Simulation summary

| Formula | Space group | System | Method | Remark | Computed energy band gap [eV] | experiment |
|---|---|---|---|---|---|---|
| AlIn₂NP₂(010) surface | Imm2, No. 44 | slab thickness = 9.8 Å | HISS | - | 1.11 | - |
| V₃C(100) surface | Pmmn, No. 59 | slab thickness = 4.1 Å | hybrid DFT (HSE06) | - | 0.00 | - |
| CeCuOTe | P4/nmm | - | hybrid DFT (HSE06) | doubtful | 1.90 | - |
| Ni₅PdFe₄(110) surface | Pmmm, No. 47 | slab thickness = 4.1 Å | HSE03 | - | 0.00 | - |
| NbYN₂(112̄0) surface | P6₃/mmc, No. 194 | slab thickness = 4.7 Å | DFT (PBEsol) | - | 0.00 | - |
| InPdMg₃ | - | (001)-oriented film, ~9 Å thick, indexed on the ordered crystal's axes | OFR2 | - | 0.00 | - |
| Ga₂IrSc | - | (110)-oriented film, thickness t ≈ 8 Å (ordered-cell indices), Y substitution at the outermost Sc sites | DFT (r2SCAN) | - | 0.00 | - |
| CeS₂(100) surface | P4/nmm, No. 129 | slab thickness = 16.0 Å | hybrid DFT (HSE06) | - | 0.75 | - |
| ordered Bi₃O₄I₀.₅Cl₀.₅ | I4/mmm, No. 139 | - | DFT (r2SCAN) | - | 1.51 | - |
| In4Bi | C2/m | (001) surface, 11.0 Å film | DFT (PBEsol) | - | 0.00 | - |
| BaSrCo4O6 | C2/m | - | HISS | doubtful: the cells may differ in a second way, such as a distortion that only some of them made, so their differences needn't come from the stated change | 3.39 | - |
| Si₃CSn₂(010) surface | Cm, No. 8 | slab thickness = 3.8 Å | hybrid DFT (HSE06) | - | 1.19 | - |
| Zn₅Pd | Amm2, No. 38 | - | hybrid DFT (HSE06) | - | 0.00 | - |
| MgGeO₃ | - | (110)-oriented film, with a thickness of about 8 Å | hybrid DFT (HSE06) | - | 3.65 | - |
| Co₃TaTi₂ | P4/mmm, No. 123 | - | WC | - | 0.00 | - |
| NaBGeO4 | I-4 | (100) surface, 12.1 Å film | HSEsol+SOC | - | 3.93 | - |
| Ti7Nb3 | C2/m | - | HSEsol | - | 0.00 | Ti7Nb3 (phase not stated): band gap 0 eV (a metal, no gap) |
| BiInS₂(010) surface | C2/m, No. 12 | slab thickness = 9.3 Å | hybrid DFT (HSE06) | - | 0.26 | - |
| CuAu₂ | - | (001)-oriented film, roughly 11 Å in thickness, outermost Au sites occupied by Ag | HISS | - | 0.00 | - |
| Hf₂PSe₂ | R3̄m, No. 166 | nanosheet, 2-layer | OFR2 | - | 0.00 | - |
| Pd₃Zr | I4/mmm, No. 139 | - | DFT (r2SCAN) | - | 0.00 | - |
| AgPdV | C2/c, No. 15 | - | HISS | - | 0.00 | - |
| BaAuZnIn | R3m | (11-20) surface, 4.5 Å film | hybrid DFT (HSE06) | doubtful: the gap is so narrow that the bands may be crossed or inverted | 0.02 | - |
| RhSbS(001) surface | P2₁3, No. 198 | slab thickness = 12.0 Å | hybrid DFT (HSE06) | - | 0.81 | - |
| InSb₃S₂Te₄ | P1, No. 1 | nanosheet, 2-layer | vdW-DF | - | 0.42 | - |
| BiCuBa(112̄0) surface | P6̄m2, No. 187 | slab thickness = 11.6 Å | HISS | - | 0.65 | - |
| BeCd2Te3 | Cmc21 | - | AM05 | - | 1.38 | - |
| Sc2RuNi | Fm-3m | (110) surface, 8.9 Å film | rev-vdW-DF2 | - | 0.00 | - |
| Ir₅Mn | - | (010)-oriented film, roughly 11 Å in thickness, outermost Ir sites occupied by Pt | HISS | - | 0.00 | - |
| Al₃GaIn₃N₇ | Cm, No. 8 | - | DFT (PBEsol) | - | 0.93 | - |
| CaNb2O6 | C2/m | - | hybrid DFT (HSE06) | - | 5.36 | - |
| Ni₂Ru₂W | Fmm2, No. 42 | - | MS2 | - | 0.00 | - |